Q: What does HSE06 give for In on Ga's site next to Mn on Ga's site in wurtzite GaN [P63mc] (charge +2, spin 1, about C1 symmetry, nucleus: Mn with 4 N at 1.78 to 1.82 Å, part of the defect and with the most spin) (remark: transition-metal guests' couplings missed their lab check; the orbital term is left out, and may be large)?
A: The ⁵⁵Mn isotropic hyperfine coupling constant is -70.9 MHz and the ⁵⁵Mn dipolar HFC constant (A∥ − A_iso)/2 is 2.12 MHz.